## bulk solid LaCl3 (P63/m), etch reaction LaCl3(s) + 3 HCOOH(g) → La(HCOO)3(g) + 3 HCl(g)
RPBE//r2SCAN+rVV10 results
remark: only r2SCAN+rVV10 has a lab check's verdict
overall reaction energy per atom removed: 1.46 eV

## bulk solid CoO (Fm-3m), etch reaction CoO(s) + 2 HCl(g) + 2 NH3(g) → CoCl2(NH3)2(g) + H2O(g)
HSE06-D3(BJ)//r2SCAN+rVV10 results
remark: only r2SCAN+rVV10 has a lab check's verdict; another spin state is close in energy
overall reaction energy per atom removed: -1.73 eV

## fluorinated monoclinic ZrO2(-111), with 18.0 F per nm², reaction Zr* + 4 F* + PMe3(g) → Zr vacancy + ZrF4(PMe3)(g) at a top Zr atom (originally bonded to 6 F; already out on the surface, 6.4 Å from its lattice site), in a rebuilt form of the surface, 1.33 nm² cell
HSE06-D3(BJ)//r2SCAN+rVV10 results
remark: not checked against measurements; the surface has many rebuilt forms, and lower ones may exist; the surface is metastable, as it has a lower form
overall reaction energy per atom removed: 1.55 eV

## (001)-oriented SnF4 surface, reaction Sn* + 4 F* + 4 SiBr4(g) → Sn vacancy + SnBr4(g) + 4 SiFBr3(g) at a top Sn atom (originally bonded to 6 F), in-plane supercell area: 1.65 nm2
HSE06-D3(BJ)//r2SCAN+rVV10 results
remark: r2SCAN+rVV10 missed its lab check on which materials etch
overall reaction energy per atom removed: -0.20 eV

## (110)-oriented CuCl surface, reaction Cu* + Cl* + CH4(g) → Cu vacancy + Cu(CH3)(g) + HCl(g) at a top Cu atom (originally bonded to 3 Cl), in-plane supercell area: 1.60 nm2
r2SCAN+rVV10 results
remark: this method missed its lab check on which materials etch; the whole slab distorted, so it may not be the real surface
overall reaction energy per atom removed: 4.43 eV

## bulk solid LaF3 (P-3c1), etch reaction LaF3(s) + Htfac(g) → LaF2(tfac)(g) + HF(g) (tfac = trifluoroacetylacetonate)
ωB97M-V//r2SCAN+rVV10 results
remark: only r2SCAN+rVV10 has a lab check's verdict
overall reaction energy per atom removed: 4.18 eV

## bulk solid Y2O3 (Ia-3), etch reaction 1/2 Y2O3(s) + 3 HCl(g) + 2 NH3(g) → YCl3(NH3)2(g) + 1.5 H2O(g)
rev-vdW-DF2//r2SCAN+rVV10 results
remark: only r2SCAN+rVV10 has a lab check's verdict
overall reaction energy per atom removed: -1.43 eV

## (110)-oriented NiF2 surface, reaction Ni* + 2 F* + H2(g) → Ni vacancy + NiHF(g) + HF(g) at a top Ni atom (originally bonded to 5 F), in-plane supercell area: 1.20 nm2
ωB97M-V//r2SCAN+rVV10 results
remark: r2SCAN+rVV10 missed its lab check on which materials etch; a structure isn't fully relaxed
overall reaction energy per atom removed: 6.46 eV

## bulk solid ScF3 (Pm-3m), etch reaction ScF3(s) + en(g) → ScF3(en)(g) (en = ethylenediamine)
r2SCAN+rVV10 results
overall reaction energy per atom removed: 1.56 eV

## (110)-oriented MgF2 surface, reaction Mg* + 2 F* + 2 SiI4(g) → Mg vacancy + MgI2(g) + 2 SiFI3(g) at a top Mg atom (originally bonded to 5 F), in-plane supercell area: 1.58 nm2
rev-vdW-DF2//r2SCAN+rVV10 results
remark: r2SCAN+rVV10 missed its lab check on which materials etch
overall reaction energy per atom removed: 4.06 eV

## bulk solid Cu2O (Pn-3m), etch reaction 1/2 Cu2O(s) + HCl(g) + 2 pyridine(g) → CuCl(py)2(g) + 0.5 H2O(g) (py = pyridine)
r2SCAN+rVV10 results
overall reaction energy per atom removed: -0.78 eV

## amorphous-phase ZrF4, reaction Zr* + 4 F* + 4 Ga(NMe2)3(g) → Zr vacancy + Zr(NMe2)4(g) + 4 GaF(NMe2)2(g) at a top Zr atom (originally bonded to 6 F), in-plane supercell area: 1.39 nm2
r2SCAN+rVV10 results
remark: this method missed its lab check on which materials etch; one site of one small amorphous model
overall reaction energy per atom removed: 4.95 eV

## sixfold-coordinated site on the α-AlF3 (01-12) surface, reaction Al* + 3 F* + CH3CN(g) → Al vacancy + AlF3(CH3CN)(g) at a top Al atom (originally bonded to 6 F), in-plane supercell area: 1.92 nm2
HSE06-D3(BJ)//r2SCAN+rVV10 results
remark: not checked against measurements
overall reaction energy per atom removed: 3.87 eV

## bulk solid CaO (Fm-3m), etch reaction CaO(s) + 2 HCl(g) + 2 NH3(g) → CaCl2(NH3)2(g) + H2O(g)
r2SCAN+rVV10 results
overall reaction energy per atom removed: -1.13 eV

## (110)-oriented ZnF2 surface, reaction Zn* + 2 F* + 2 H2O(g) → Zn vacancy + Zn(OH)2(g) + 2 HF(g) at a top Zn atom (originally bonded to 5 F), in-plane supercell area: 1.65 nm2
HSE06-D3(BJ)//r2SCAN+rVV10 results
remark: r2SCAN+rVV10 missed its lab check on which materials etch
overall reaction energy per atom removed: 4.19 eV

## surface-fluorinated bixbyite In2O3(111) (F coverage: 3.4 atoms/nm²), reaction In* + 3 F* + 2 H2O(g) → In vacancy + InF(OH)2(g) + 2 HF(g) at a top In atom (originally bonded to 3 O and 3 F), in-plane supercell area: 1.78 nm2
ωB97M-V//r2SCAN+rVV10 results
remark: r2SCAN+rVV10 missed its lab check on which materials etch
overall reaction energy per atom removed: 7.18 eV

## (-111)-oriented HfF4 surface, reaction Hf* + 4 F* + 2 Ga(NMe2)3(g) → Hf vacancy + HfF2(NMe2)2(g) + 2 GaF(NMe2)2(g) at a top Hf atom (originally bonded to 6 F), in-plane supercell area: 1.78 nm2
RPBE//r2SCAN+rVV10 results
remark: r2SCAN+rVV10 missed its lab check on which materials etch
overall reaction energy per atom removed: 1.77 eV

## fluorinated α-Al2O3(0001), θ(F) = 10.2 nm⁻², reaction Al* + 3 F* + Al(CH3)3(g) → Al vacancy + AlF2(CH3)(g) + AlF(CH3)2(g) at a top Al atom (originally bonded to 3 F and 3 O), restructured surface, 1.37 nm² supercell
HSE06-D3(BJ)//r2SCAN+rVV10 results
remark: r2SCAN+rVV10 missed its lab check on which materials etch; the surface has many rebuilt forms, and lower ones may exist
overall reaction energy per atom removed: 4.15 eV

## bulk solid MgO (Fm-3m), etch reaction MgO(s) + 2 HCl(g) + THF(g) → MgCl2(THF)(g) + H2O(g)
HSE06-D3(BJ)//r2SCAN+rVV10 results
remark: only r2SCAN+rVV10 has a lab check's verdict
overall reaction energy per atom removed: 0.33 eV

## six-coordinated surface site of GaF3(01-12), reaction Ga* + 3 F* + 3 Zn(C2H5)2(g) → Ga vacancy + Ga(C2H5)3(g) + 3 ZnF(C2H5)(g) at a top Ga atom (originally bonded to 6 F), in-plane supercell area: 2.01 nm2
ωB97M-V//r2SCAN+rVV10 results
remark: r2SCAN+rVV10 missed its lab check on which materials etch
overall reaction energy per atom removed: 3.60 eV

## bulk solid CdF2 (Fm-3m), etch reaction CdF2(s) + HNMe2(g) → CdF(NMe2)(g) + HF(g)
HSE06-D3(BJ)//r2SCAN+rVV10 results
remark: only r2SCAN+rVV10 has a lab check's verdict
overall reaction energy per atom removed: 3.49 eV

## NiCl2(10-14), reaction Ni* + 2 Cl* + Hacnac(g) → Ni vacancy + NiCl(acnac)(g) + HCl(g) (acnac = 4-iminopent-2-en-2-olate) at a top Ni atom (originally bonded to 5 Cl), 1.44 nm² cell
ωB97M-V//r2SCAN+rVV10 results
remark: r2SCAN+rVV10 missed its lab check on which materials etch; another spin state is close in energy
overall reaction energy per atom removed: 3.08 eV